Calculated properties

[DFT (PBEsol)] Hg3S2Sn3Te4 (Pm, No. 6): average distance from the Hg site to the atoms in its nearest-neighbour shell = 2.984 Å
[DFT (PBEsol)] Ba2BiCa2Hg4Sb3 (Cm, No. 8): average distance from the Hg site to the atoms in its nearest-neighbour shell = 3.089 Å